First-principles data

tetragonal molybdenum disilicide (I4/mmm), brittle cleavage along a (001) sheet of N solutes occupying Si lattice sites, C11b structure with 2.44 N atoms per nm² (equivalently 1 per 4 2D primitive cells), neutral cell, separation between planes 1.33 Å apart, both cleavage faces terminated by Si by RPBE on rescaled r2SCAN geometries (remark: not checked against measurements) -> change in work of separation per N solute atom vs. the undoped crystal, without surface relaxation -2.37 eV, rigid-block cohesive strength estimated at the separation of maximum traction in r2SCAN 26.7 GPa, relative shift of the maximum traction from the pure-crystal value, estimated at the opening of maximum traction in r2SCAN -17.0 %